First-principles data

A germanium substitutional on indium (site 1 of 2) in In3Te4 in R-3m, No. 166 (site fraction 1/12) was studied in r2SCAN+SOC, where its density of states within about 0.4 eV of the Fermi level equals 0.226 states/eV per atom.

Bi5SbS4Te5 in P1, No. 1 was studied in rVV10, where its calculated widest gap near the Fermi level equals 0.470 eV and its calculated gap between filled and empty levels equals 0.470 eV.

Within hybrid DFT (HSE06), the (110) facet of Mo2RhNi in Pmmm, No. 47 (film thickness 8.8 Å) is found to have a work function of 4.84 eV.

The (110) facet of ScHfZnIn in P4mm, No. 99 (film thickness 8.9 Å) was studied in DFT (r2SCAN), where its density of states within about 0.2 eV of the Fermi level equals 0.887 states/eV per atom.

Cd2Zn3TeSSe3 in Pm, No. 6 was studied in N12, where its formation energy equals -0.53 eV/atom.

Within DFT (LDA), SnCdHg2Se4 in I-42m, No. 121 (remark: doubtful: it includes the strain energy of another functional's geometry) is found to have an energy of mixing from SnHg3Se4 and SnCd3Se4 in the I-42m structure of 2.836 meV/atom.

Within HSE06+D3(BJ), a sheet of NbSiSe in P4/nmm (1 layer) is found to have a density of states within about 0.2 eV of the Fermi level of 0.293 states/eV per atom.

Within BLYP, Ge substituting for Bi (site 1 of 2) in KNaMg2Bi2 in P4mm (1 in 8) is found to have a calculated widest gap near the Fermi level of 0.296 eV and a calculated gap between filled and empty levels of 0.000 eV.

Within PBEsol+DMFT, the (10-10) facet of ReB2-type ruthenium diboride (film thickness 5.0 Å) is found to have a largest lasting moment of a d shell in the paramagnet of 0.138 μB, a largest instantaneous moment of a d shell of 1.521 μB and a mass enhancement of the quasiparticles of 1.157.

Within PET-OMat-S (machine-learned potential), a phosphorus substitutional on selenium in Sc4As3Se in Pm-3m, No. 221 (site fraction 1/4) is found to have a substitution energy of 0.21 eV.

Within DFT (r2SCAN), MoCo2 in Cmcm, No. 63 (remark: doubtful: it includes the strain energy of another functional's geometry) is found to have a formation energy of 0.21 eV/atom.

A hafnium substitutional on titanium in C15 TiCo2 (site fraction 1/8) was studied in PET-OMAD-S (machine-learned potential), where its substitution energy equals -0.14 eV.

Within r2SCAN+rVV10, a calcium substitutional on barium (site 2 of 2) in Ba3ZrFe2O9 in P-3m1, No. 164 (site fraction 1/9) (remark: doubtful: the cells may differ in a second way, such as a distortion that only some of them made, so their differences needn't come from the stated change) is found to have a largest spin moment on one atom of 3.768 μB.

ThNI in P4/nmm was studied in rVV10, where its calculated band gap equals 2.58 eV.

Within DFT (PBEsol), a sulfur substitutional on antimony (site 1 of 2) in In5AlP4Sb2 in P3m1, No. 156 (site fraction 1/6) (remark: doubtful: the k-mesh, or the interpolation on it, may be too coarse) is found to have a net spin moment of the cell of 0.363 μB and a largest spin moment on one atom of 0.050 μB.

Within optPBE-vdW, a (001) slab of Pd8Al (ca. 8 Å thick, outermost aluminum exchanged for silicon) is found to have a density of states within about 0.2 eV of the Fermi level of 1.202 states/eV per atom.